Simulation summary

PBEsol run on MoV2SrO8 [C2/m, no. 12], -2.25% biaxial strain parallel to (010) finished: largest atomic spin magnetic moment = 0.905 Bohr magnetons, strain energy per atom = 5.079 meV per atom, mean in-plane stress σ_∥ (positive = tensile) = -2.301 GPa
TASK run on TcMnF6 [Fm-3m, no. 225], magnetic moments reversed on every other (001) plane finished: largest atomic spin magnetic moment = 4.670 Bohr magnetons
HSE06 run on ZnEu2H6 [P-3m1, no. 164] finished: largest atomic spin magnetic moment = 6.807 Bohr magnetons
revPBE0 run on NiLaO6Br [P312, no. 149], up-up-down spin configuration finished: largest atomic spin magnetic moment = 1.688 Bohr magnetons
AK13 run on IrBaK2O4 [I-4m2, no. 119], +2% biaxial strain parallel to (001) finished: largest atomic spin magnetic moment = 1.749 Bohr magnetons
PBEsol run on Fr2CuCl5 [P4/mmm] (remark: doubtful: the k-mesh, or the interpolation on it, may be too coarse) finished: largest atomic spin magnetic moment = 0.287 Bohr magnetons
PBEsol run on UAuSb2 [P4/nmm], +2% biaxial strain in the (001) plane (remark: doubtful: the result may have an error that comes from the set-up or the analysis) finished: largest atomic spin magnetic moment = 2.159 Bohr magnetons
HSE06 run on MnCuRb2Cl6 [P-3m1, no. 164] (remark: doubtful) finished: largest atomic spin magnetic moment = 4.523 Bohr magnetons
PBEsol+U run on NiSr3O4 [Pm-3m, no. 221], at the lattice parameters of Sr3PbO4 finished: largest atomic spin magnetic moment = 1.866 Bohr magnetons
LDA run on manganese tribromide (MnBr3) [R-3, no. 148], in the ferromagnetic phase finished: largest atomic spin magnetic moment = 3.537 Bohr magnetons
PBEsol run on FeCs2BrF6 [I4/mmm, no. 139] finished: largest atomic spin magnetic moment = 4.047 Bohr magnetons
SCAN+rVV10 run on NiRb4O4 [C2/m, no. 12] finished: largest atomic spin magnetic moment = 0.950 Bohr magnetons
revM06 run on Mn2GeBr6 [P-31m], P-31m order with 67% unlike pairs finished: largest atomic spin magnetic moment = 4.608 Bohr magnetons
HISS run on CuNpCsS3 [Cmcm, no. 63], uniaxially strained by +3% along [010] finished: largest atomic spin magnetic moment = 2.898 Bohr magnetons
HSE06 run on CrRbSe2O8 [P-3, no. 147] finished: largest atomic spin magnetic moment = 2.855 Bohr magnetons
HISS run on 1T-Gd2CCl2 [P-3m1] finished: largest atomic spin magnetic moment = 7.010 Bohr magnetons
PBEsol run on Ni4CoFe3 [C2/m, no. 12] finished: largest atomic spin magnetic moment = 2.610 Bohr magnetons
PBEsol run on Cd3MnS3Se [Amm2], +2% biaxial strain in the (001) plane finished: largest atomic spin magnetic moment = 4.265 Bohr magnetons, MAE (positive for easy axis) = -0.002 meV per atom, MAE density (easy axis if positive) = -0.015 MJ/m³, orbital contribution to the magnetic moment of the most magnetic element = 0.003 Bohr magnetons, strain energy per atom = 2.690 meV per atom, mean in-plane stress σ_∥ (positive = tensile) = 0.883 GPa
PBEsol+SOC run on GdBi2O4Cl [P4/mmm] finished: largest atomic spin magnetic moment = 6.733 Bohr magnetons, maximum absolute local orbital moment = 0.016 Bohr magnetons
LDA run on Pt7Co [Fm-3m, no. 225] finished: largest atomic spin magnetic moment = 2.035 Bohr magnetons, MAE (positive for easy axis) = 0.000 meV per atom, MAE density (easy axis if positive) = 0.000 MJ/m³, orbital contribution to the magnetic moment of the most magnetic element = 0.007 Bohr magnetons, ν (Hill average) = 0.356, longitudinal acoustic velocity (polycrystalline average) = 4.525 km/s
HSE12s run on Sc2NiGaO6 [R3], on the lattice of Sc2NiAlO6 finished: largest atomic spin magnetic moment = 1.357 Bohr magnetons
LDA run on MnIn2S2Se2 [C2], spins up-up-down finished: largest atomic spin magnetic moment = 4.329 Bohr magnetons, energy difference ΔE with respect to the FM-initialised solution = -17.95 meV per Mn atom
HSE06 run on CrMgSi4O10 [P4/ncc, no. 130] finished: largest atomic spin magnetic moment = 3.308 Bohr magnetons
r2SCAN run on Nb2VAlO8 [Cm, no. 8], magnetic moments reversed on every other (010) plane finished: largest atomic spin magnetic moment = 1.768 Bohr magnetons, total energy referenced to the ferromagnetically initialised calculation = 1.08 meV per V atom
r2SCAN run on MnLi2Br5 [Cm, no. 8] finished: largest atomic spin magnetic moment = 3.823 Bohr magnetons
r2SCAN run on NbFeF6 [Fm-3m, no. 225], at a pressure of 4.5 GPa finished: largest atomic spin magnetic moment = 3.684 Bohr magnetons
PBEsol run on Na3CrO8 [I-42m] finished: largest atomic spin magnetic moment = 1.084 Bohr magnetons, MAE (positive for easy axis) = 0.002 meV per atom, MAE density (easy axis if positive) = 0.024 MJ/m³, orbital contribution to the magnetic moment of the most magnetic element = -0.027 Bohr magnetons
HSE06 run on MoTiHf2O8 [C2/m, no. 12] finished: largest atomic spin magnetic moment = 1.685 Bohr magnetons
PBEsol+SOC run on PbCuPt2O6 [Cmmm] finished: largest atomic spin magnetic moment = 0.253 Bohr magnetons, maximum absolute local orbital moment = 0.030 Bohr magnetons
HSE06 run on VBiF6 [R-3, no. 148] finished: largest atomic spin magnetic moment = 1.870 Bohr magnetons
MVS run on V2HfTe4 [Cm, no. 8] finished: largest atomic spin magnetic moment = 2.575 Bohr magnetons
r2SCAN run on MoNa2F6 [P-31m, no. 162], +1.5% biaxial strain parallel to (10-10) finished: largest atomic spin magnetic moment = 1.721 Bohr magnetons, strain energy per atom = -19.45 meV per atom, mean in-plane stress σ_∥ (positive = tensile) = 0.749 GPa